Computed values

HfTaS2Se2 (Pm), sheet, 1 layer by PBE+D3(BJ) → electronic density of states near the Fermi level (within about 0.2 eV) 0.353 states/eV per atom
orthorhombic ZrTiSi4 (Amm2, no. 38), (010) surface, 7.2 Å film by PBEsol → electronic density of states near the Fermi level (within about 0.2 eV) 0.640 states/eV per atom
orthorhombic LiBC5 (Amm2, no. 38), (010) surface, 3.8 Å film by PBE → electronic density of states near the Fermi level (within about 0.2 eV) 0.174 states/eV per atom
titanium(IV) oxide, (110)-cut slab, about 8 Å thick, with S for the outermost O by PBEsol (remark: doubtful) → electronic density of states near the Fermi level (within about 0.2 eV) 0.201 states/eV per atom
In2SbBi (P21/m), (010) surface, 4.8 Å film by LDA (remark: doubtful: the cells may differ in a second way, such as a distortion that only some of them made, so their differences needn't come from the stated change) → electronic density of states near the Fermi level (within about 0.2 eV) 0.231 states/eV per atom
AuCu3-type ScIn3 (Pm-3m, no. 221), (111) surface, 10.3 Å film by PBEsol (remark: doubtful) → electronic density of states near the Fermi level (within about 0.2 eV) 0.546 states/eV per atom
tetragonal Zr2N (P42/mnm, no. 136), (001) surface, 6.6 Å film by vdW-DF-cx → electronic density of states near the Fermi level (within about 0.2 eV) 0.947 states/eV per atom
monoclinic Fe3Se4 (C2/m), (010) surface, 6.8 Å film by PBE → electronic density of states near the Fermi level (within about 0.2 eV) 0.690 states/eV per atom, spin polarization near the Fermi level -7.18 %, maximum spin magnetic moment on a single atom 2.063 Bohr magnetons